Simulation summary

With r²SCAN+rVV10 with HSE06 band edges, we obtain for Pna21 BeSiN2(010) on R-3m RbLaSe2(0001) an Ev(film) - Ev(substrate) of -4.51 eV and an Ec(film) - Ec(substrate) of -0.88 eV. With r²SCAN+rVV10 with HSE06 band edges, we obtain for I41/amd TaBO4(110) on C2/c ZnSiO3(100) an Ev(film) - Ev(substrate) of -0.91 eV and an Ec(film) - Ec(substrate) of -1.17 eV. Calculations on I-42d MgSiAs2(110) on I-42d ZnSnP2(110) with r²SCAN+rVV10 with dielectric-dependent hybrid r²SCAN band edges (remark: this method missed its lab check) yield an Ev(film) - Ev(substrate) of -0.33 eV and an Ec(film) - Ec(substrate) of -0.13 eV. With r²SCAN+rVV10 with HSE06 band edges, we obtain for P-4m2 AlInP2(100) [zincblende (110)] on F-43m GaAs(110) (remark: not checked against measurements) an Ev(film) - Ev(substrate) of -0.71 eV and an Ec(film) - Ec(substrate) of 0.17 eV. Experiment gives the interface of GaAs with In0.5Al0.5P a valence band offset of 0.62 eV (GaAs's edge is the higher) and a conduction band offset of 0.31 eV (In0.5Al0.5P's edge is the higher). With r²SCAN+rVV10 with HSE06 band edges, we obtain for P-4m2 AlInAs2(112) [zincblende (110)] on Pna21 MgSiN2(100) an Ev(film) - Ev(substrate) of 1.99 eV and an Ec(film) - Ec(substrate) of -2.20 eV. With r²SCAN+rVV10 with HSE06 band edges, we obtain for cubic Ag3PO4(110) deposited on orthorhombic NiFe2O4(100) [spinel (110)] an Ev(film) - Ev(substrate) of -0.56 eV and an Ec(film) - Ec(substrate) of -1.31 eV. Calculations on cubic CuI(110) deposited on chalcopyrite CuInTe2(110) with r²SCAN+rVV10 (remark: not checked against measurements) yield an Ev(film) - Ev(substrate) of -0.10 eV and an Ec(film) - Ec(substrate) of 1.15 eV. Calculations on tetragonal InGaSb2(100) [zincblende (110)] deposited on cubic InAs(110) with r²SCAN+rVV10 (remark: not checked against measurements) yield an Ev(film) - Ev(substrate) of 0.66 eV and an Ec(film) - Ec(substrate) of 0.48 eV. With r²SCAN+rVV10 with HSE06 band edges, we obtain for orthorhombic PbCl2(100) deposited on cubic BaSe(100) an Ev(film) - Ev(substrate) of -0.93 eV. With r²SCAN+rVV10 with HSE06 band edges, we obtain for chalcopyrite CuInTe2(110) deposited on monoclinic SrAl4O7(001) an Ev(film) - Ev(substrate) of 2.95 eV and an Ec(film) - Ec(substrate) of -1.81 eV. With r²SCAN+rVV10 with dielectric-dependent hybrid r²SCAN band edges, we obtain for F-43m CuCl(110) on I-42d ZnSiAs2(110) (remark: this method missed its lab check) an Ev(film) - Ev(substrate) of -0.99 eV and an Ec(film) - Ec(substrate) of 0.28 eV. With r²SCAN+rVV10 with HSE06 band edges, we obtain for cubic Cs2PtCl6(100) deposited on orthorhombic InPO4(011) an Ev(film) - Ev(substrate) of 1.55 eV and an Ec(film) - Ec(substrate) of 0.18 eV. Calculations on TiO2(100) [P42/mnm] deposited on tetragonal GeO2(100) with r²SCAN+rVV10 with HSE06 band edges yield an Ev(film) - Ev(substrate) of 0.22 eV and an Ec(film) - Ec(substrate) of -0.16 eV. Calculations on P-4m2 AlInP2(100) [zincblende (110)] on I-42d CdGeAs2(110), fit 2 with DFT-HSE06 (remark: this method missed its lab check) yield an Ev(film) - Ev(substrate) of -0.68 eV and an Ec(film) - Ec(substrate) of 1.05 eV. Calculations on hexagonal MoS2(0001) deposited on orthorhombic BaSiN2(010) with r²SCAN+rVV10 with HSE06 band edges yield an Ev(film) - Ev(substrate) of -0.59 eV and an Ec(film) - Ec(substrate) of -3.28 eV. Calculations on tetragonal ZnGeAs2(100) deposited on chalcopyrite MgGeP2(001) with r²SCAN+rVV10 with dielectric-dependent hybrid r²SCAN band edges (remark: not checked against measurements) yield an Ev(film) - Ev(substrate) of 0.80 eV and an Ec(film) - Ec(substrate) of -0.49 eV.